orthorhombic YPd₂Zn₅ in Immm, orthorhombic was studied in r2SCAN meta-GGA, where its ΔHf equals -0.45 eV atom⁻¹.
orthorhombic Sr₃Zn₃Si₂ in Cmcm, orthorhombic was studied in r2SCAN meta-GGA, where its ΔHf equals -0.39 eV atom⁻¹.
Within r2SCAN+rVV10, C9H7Mo2N7O6 in P-1 is found to have a ΔHf of -0.46 eV atom⁻¹.
Cd2FeI6 in C2/m was studied in r2SCAN+U+rVV10, where its ΔHf equals -0.61 eV atom⁻¹.
Within r2SCAN meta-GGA, monoclinic BaCu₃Si₂ in C2/m, monoclinic is found to have a ΔHf of -0.23 eV atom⁻¹.
tetragonal Sr₂AgAu₃Zn₄ in P4̄m2, tetragonal was studied in r2SCAN meta-GGA, where its ΔHf equals -0.48 eV atom⁻¹.
Within r2SCAN+rVV10, tetragonal Sr₂Pt₄InBi₃ in P4̄m2, tetragonal is found to have a ΔHf of -0.64 eV atom⁻¹.
Within r2SCAN+rVV10, C18H14F2N2Si in P-1 is found to have a ΔHf of -0.18 eV atom⁻¹.
Within r2SCAN meta-GGA, ThZn2 in P6/mmm is found to have a ΔHf of -0.30 eV atom⁻¹.
Within r2SCAN+rVV10, triclinic C₁₆H₁₂BrN₃S in P1̄, triclinic is found to have a ΔHf of 0.09 eV atom⁻¹.
orthorhombic NaEuTi₂O₆ in Pmn2₁, orthorhombic was studied in r2SCAN meta-GGA, where its ΔHf equals -3.14 eV atom⁻¹.
tetragonal BaNiSe₂ in P4/nmm, tetragonal was studied in r2SCAN meta-GGA, where its ΔHf equals -1.33 eV atom⁻¹.